Calculated properties

Compound, Space group, System, Theory, Remark, Result
HfZrO4, Pc, "C on O's site next to Ti on Hf's site, polar orthorhombic phase, Hf and Zr in alternate (001) planes, charge +2, at a 3-fold site of O, C1 symmetry, atom: the defect's C, with 2 O, 1 Ti and 1 Hf as neighbours", r2SCAN, -, highest local vibrational mode (LVM) frequency with only this atom allowed to move 850 cm⁻¹; second-highest vibrational wavenumber from the single-atom partial Hessian (all other atoms frozen) 603 cm⁻¹; Einstein wavenumber along the softest principal axis (all other atoms fixed) 598 cm⁻¹
zinc-blende SiGe, F-43m, "P on Ge's site next to a vacancy of Si, an ordered alloy, charge -1, C3v symmetry, atom: the defect's P, with 3 Si as neighbours", r2SCAN, the ground state's spin is unsure; another spin is lower in r2SCAN, highest local vibrational mode (LVM) frequency with only this atom allowed to move 324 cm⁻¹; second-highest vibrational wavenumber from the single-atom partial Hessian (all other atoms frozen) 324 cm⁻¹; Einstein wavenumber along the softest principal axis (all other atoms fixed) 223 cm⁻¹
HfSiO4, I41/amd, "F–vacancy defect pair (F_{O}–Vac_{O}), charge +3, C1 symmetry, atom: the defect's F, with 2 Hf and 2 O as neighbours", r2SCAN, -, highest local vibrational mode (LVM) frequency with only this atom allowed to move 447 cm⁻¹; second-highest vibrational wavenumber from the single-atom partial Hessian (all other atoms frozen) 349 cm⁻¹; Einstein wavenumber along the softest principal axis (all other atoms fixed) 200 cm⁻¹
monoclinic ZrO2, P21/c, "F–Si defect pair (F_{O}–Si_{Zr}), charge +1, at a 3-fold site of O, C1 symmetry, atom: the defect's Si, with 5 O as neighbours", HSE06 at r²SCAN's lattice, -, highest local vibrational mode (LVM) frequency with only this atom allowed to move 541 cm⁻¹